At the HISS level, a Si vacancy near the interface of SiO2 on 4H-SiC(1-100) (5.6 Å into the 4H-SiC from interface 2, at a site bonded to 4 C) (remark: one site in one model; a metastable level in HSE06; the defect moves or rebonds away from this site; the same calculation in HSE06 missed its lab check) shows an ε(+1/0) − E_VBM, 4H-SiC of 2.43 eV and an ε(0/-1) − E_VBM, 4H-SiC of 2.00 eV.